Calculated properties

We ran GGA-PBEsol on the (001) surface plane of Fe1 S2 Se2 Ti2 (space group C2/m) (slab thickness = 10.5 Å) (remark: doubtful) and found that its surface energy per unit area is 1.37 J/m².